Simulation summary

| compound | system | functional | result |
|---|---|---|---|
| gaseous SeMe(NiPr2) | - | PBE0-D3(BJ) | d_Se-C (central atom-ligand bond) 1.942 Å; d_Se-N (central atom-ligand bond) 1.840 Å; partial charge on the central Se from IAO population analysis 0.28 e; net atomic charge of the central selenium atom by Bader partitioning 0.45 e |
| gaseous SeEt2⁺ | doublet, cation of: diethylselenium | ωB97X-D3(BJ) | Se–C distance (center to ligand) 1.927 Å; C–Se–C angle 100 deg |
| gaseous SeMe(OiPr) | - | PBE0-D3(BJ) | d_Se-C (central atom-ligand bond) 1.933 Å; d_Se-O (central atom-ligand bond) 1.795 Å; partial charge on the central Se from IAO population analysis 0.41 e; net atomic charge of the central selenium atom by Bader partitioning 0.57 e |
| gaseous Se(CF3)Cl | - | PBE0-D3(BJ) | d_Se-C (central atom-ligand bond) 1.968 Å; d_Se-Cl (central atom-ligand bond) 2.144 Å; partial charge on the central Se from IAO population analysis 0.27 e; net atomic charge of the central selenium atom by Bader partitioning 0.49 e |
| gaseous SeMe(NEt2) | - | PBE0-D3(BJ) | d_Se-C (central atom-ligand bond) 1.951 Å; d_Se-N (central atom-ligand bond) 1.847 Å; partial charge on the central Se from IAO population analysis 0.29 e; net atomic charge of the central selenium atom by Bader partitioning 0.45 e |
| gaseous SeEt2 | name: diethylselenium | ωB97X-D3(BJ) | Se–C distance (center to ligand) 1.944 Å; C–Se–C angle 99 deg |
| gaseous SeMe(OMe) | - | PBE0-D3(BJ) | d_Se-C (central atom-ligand bond) 1.934 Å; d_Se-O (central atom-ligand bond) 1.797 Å; partial charge on the central Se from IAO population analysis 0.42 e; net atomic charge of the central selenium atom by Bader partitioning 0.58 e |
| gaseous SeMe(NHMe) | - | PBE0-D3(BJ) | d_Se-C (central atom-ligand bond) 1.950 Å; d_Se-N (central atom-ligand bond) 1.833 Å; partial charge on the central Se from IAO population analysis 0.30 e; net atomic charge of the central selenium atom by Bader partitioning 0.46 e |